Calculated properties

Formula  System  Functional  Remark  Result
the reaction Ti(N(CH3)2)2(NH2)(Cp)* → Ti(N(CH3)2)(NH2)(Cp)* + N(CH3)2* on N/Ti-terminated TiN(100)  -  harmonic transition-state theory on RPBE//rev-vdW-DF2  the barrier may be too low, as DFT didn't follow the whole path  log10 k_f(200 °C) in s⁻¹ 8.5; log10 k_f(300 °C) in s⁻¹ 9.2; log10 k_f(400 °C) in s⁻¹ 9.7; log10 of the reverse reaction rate per site in s⁻¹ at unit coverages and 300 °C -1.3
InGaZnO4 (amorphous, quench rate = 3 K/ps)  Ga atom (bonded to 4 O; 3.25 Å from the defect) at an O vacancy (charge +2; the missing O was bonded to 1 In, 1 Ga and 2 Zn; nearest metals Zn at 1.8 Å, Zn at 1.8 Å, Ga at 2.7 Å, In at 3.0 Å and Zn at 3.0 Å)  HSE06 on r2SCAN geometries  such values missed their lab check; a learned potential made the glass; includes a lasting rearrangement of the glass; the sign means little, as η is near 1  nuclear quadrupole coupling constant C_Q of ⁷¹Ga 6.1 MHz
amorphous SiO2 film surface with an areal OH density of 4.1/nm²  reaction O-H* + Hf(NMe2)4 → O-Hf(NMe2)3* + HNMe2 (Hf(NMe2)4 = tetrakis(dimethylamido)hafnium) at a full inhibitor layer of butyl(dimethylamino)dimethylsilane (bound by SiMe2(nBu)(NMe2) + H* → SiC6H15* + C2H7N; 2.1 per nm²), 1.45 nm² cell, gas at 10 Pa  transition-state theory on ωB97M-V//r2SCAN+rVV10  not checked against measurements; from a constrained structure, not a true saddle; one patch of a glass that a learned potential made; the slab has a lower form; the true top may be higher; with estimated vibrations  Arrhenius activation energy of the surface reaction starting from the adsorbed state at 250 °C 0.80 eV; lg(k/s⁻¹) for the reaction starting from the adsorbed state, 250 °C 2.2; common logarithm of the rate coefficient for the reverse process (per second) at 250 °C 0.3; log10 of the fraction of impinging molecules that react at 250 °C -9.2
Cu in place of one Si atom 3.8 Å below the Co/Si-terminated CoSi2(110) surface  -  r2SCAN+rVV10 on rescaled rev-vdW-DF2 geometries  the same calculation in rev-vdW-DF2 missed its lab check on pure metals  Cu-for-Si substitution energy vs. solid copper and silicon 1.64 eV